Q: What does RPBE on rescaled rev-vdW-DF2 geometries give for TiN(100) with P in subsurface interstitial sites (energetically most favourable site 2.15–4.3 Å into the slab, at 1.4 P atoms per square nanometre) (remark: the same calculation in rev-vdW-DF2 missed its lab check on pure metals; metastable, as a structure with a displaced host atom lies over 1 eV lower)?
A: The incorporation energy of P with μ_P = E(PH$_{3}$) − 3/2 E(H$_{2}$) (gas-phase molecules, negative when exothermic) is 8.58 eV and the ΔE vs. P(ads) is 8.31 eV.

Q: What does rev-vdW-DF2 give for subsurface B interstitial at the Si-terminated (112) surface of tetragonal WSi$_{2}$ (energetically most favourable site 2.15–4.3 Å into the slab, at 1.2 B atoms per square nanometre) (remark: this method missed its lab check on pure metals)?
A: The incorporation energy of B with μ_B = E(BH$_{3}$) − 3/2 E(H$_{2}$) (gas-phase molecules, negative when exothermic) is -0.17 eV.

Q: What does rev-vdW-DF2 give for interstitial nitrogen just below the silicon-terminated (10-12) surface of NbSi$_{2}$ (energetically most favourable site 2.15–4.3 Å into the slab, at 1.0 N atoms per square nanometre) (remark: this method missed its lab check on pure metals)?
A: The incorporation energy of N with μ_N = E(NH$_{3}$) − 3/2 E(H$_{2}$) (gas-phase molecules, negative when exothermic) is 1.97 eV and the ΔE vs. N(ads) is 2.42 eV.

Task: estimate the BEEF-vdW on rescaled rev-vdW-DF2 geometries result for subsurface interstitial B in stepped Rh(211) (areal boron concentration 1.4 nm⁻², lowest-energy configuration with the atom in the first 2.15 Å below the surface) (remark: the same calculation in rev-vdW-DF2 missed its lab check on pure metals).
Answer: incorporation energy of B with μ_B = E(BH$_{3}$) − 3/2 E(H$_{2}$) (gas-phase molecules, negative when exothermic) -1.47 eV and ΔE vs. B(ads) 0.38 eV

Q: What does rev-vdW-DF2 give for subsurface interstitial Si under the stepped Mo(321) surface (1.8 Si atoms/nm², most stable site 2.15 to 4.3 Å deep) (remark: this method missed its lab check on pure metals; metastable, as a structure with a displaced host atom lies over 1 eV lower)?
A: The absorption energy (Si taken from solid Si, negative if exothermic) is 5.23 eV and the ΔE vs. Si(ads) is 6.79 eV.

Task: estimate the RPBE on rescaled rev-vdW-DF2 geometries result for subsurface Si interstitial in Nb(110) (energetically most favourable site 2.15–4.3 Å into the slab, at 1.6 Si atoms per square nanometre) (remark: the same calculation in rev-vdW-DF2 missed its lab check on pure metals; metastable, as a structure with a displaced host atom lies lower).
Answer: absorption energy (Si taken from solid Si, negative if exothermic) 1.72 eV and ΔE vs. Si(ads) 2.18 eV

Task: estimate the BEEF-vdW on rescaled rev-vdW-DF2 geometries result for subsurface P interstitial in Pd(100) (energetically most favourable site 2.15–4.3 Å into the slab, at 1.6 P atoms per square nanometre) (remark: the same calculation in rev-vdW-DF2 missed its lab check on pure metals).
Answer: incorporation energy of P with μ_P = E(PH$_{3}$) − 3/2 E(H$_{2}$) (gas-phase molecules, negative when exothermic) -1.52 eV and ΔE vs. P(ads) 1.07 eV

Q: What does BEEF-vdW on rescaled rev-vdW-DF2 geometries give for subsurface interstitial C under the Si-terminated MnP-type RhSi(011) surface (axes b < a < c, 1.3 C atoms/nm², most stable site up to 2.15 Å deep) (remark: the same calculation in rev-vdW-DF2 missed its lab check on pure metals)?
A: The reaction energy for CH$_{4}$(g) → C(absorbed) + 2 H$_{2}$(g) (negative if exothermic) is 3.91 eV and the ΔE vs. C(ads) is 1.00 eV.